{"compound": "hexagonal Ca₃Mg₆Si₅ (calcium magnesium silicide)", "space_group": "P6₃/m, No. 176", "method": "r²SCAN", "formation energy [eV/atom]": -0.36}